Simulation summary

- BeHgS2 in I-42d: MACE-MPA-0+D3(BJ) (machine-learned potential) volume 19 Å³/atom
- titanium rhodium zinc germanide (TiRh<sub>4</sub>Zn<sub>2</sub>Ge) in P4/mmm, Vac<sub>Zn</sub> (q = 0) defect (site 1 of 2), 32-site supercell: N12 density of states within about 0.4 eV of the Fermi level 0.273 states/eV per atom
- ordered In<sub>0.6</sub>Ga<sub>0.4</sub>As<sub>0.2</sub>Sb<sub>0.8</sub>(100) surface in Imm2, slab thickness = 8.9 Å: r2SCAN meta-GGA surface energy 0.5 J/m2
- SrTeO<sub>4</sub>(100) surface in Pbcn, slab thickness = 8.4 Å: r2SCAN meta-GGA computed smallest direct gap 2.004 eV
- ordered HfSe<sub>0.5</sub>Te<sub>1.5</sub> in Pm, 2D slab, 2-layer-thick film: HSE06+D3(BJ) (remark: doubtful) electron affinity 4.7 eV
- In8P3As2Sb3 in Cm, C substituting for P (site 1 of 3), 1 in 9: HSE06 hybrid DFT (remark: doubtful: the cell isn't fully relaxed) computed gap between filled and empty levels 0.000 eV
- potassium thallium telluride (KTlTe<sub>2</sub>) in I4/mcm, Pb<sub>Tl</sub> defect, on 1 of 8 sublattice sites: HSE06 hybrid DFT largest spin moment on one atom 0.105 μB
- gadolinium yttrium copper oxide (Gd<sub>3</sub>YCu<sub>2</sub>O<sub>8</sub>) in Amm2: DFT (PBEsol) mean distance from Y to its 4 nearest neighbours 2.232 Å
- Ca-Mg-Y-Zn compound CaMgYZn in F-43m, (110) face, slab thickness = 7.8 Å: HSE06 hybrid DFT density of states within about 0.2 eV of the Fermi level 0.856 states/eV per atom
- rock-salt PbTe, Re<sub>Pb</sub> defect, dopant: Re, 12.5%: r2SCAN meta-GGA lattice constant a 6.421 Å, mean distance from the doped site to its 6 nearest neighbours 2.815 Å, change in volume per atom -5.125 %
- Ruddlesden-Popper Sr<sub>2</sub>TiO<sub>4</sub>(100) surface, slab thickness = 9.7 Å: r2SCAN+SOC electron affinity 1.9 eV
- Sc-Fe-Ir-Rh compound ScFeIrRh in F-43m: DFT (PBEsol) elastic constant C12 165.2 GPa, elastic constant C44 96.39 GPa, largest spin moment on one atom 3.195 μB, Poisson's ratio (Hill average) 0.335, longitudinal speed of sound in a polycrystal 5.119 km/s, transverse speed of sound in a polycrystal 2.550 km/s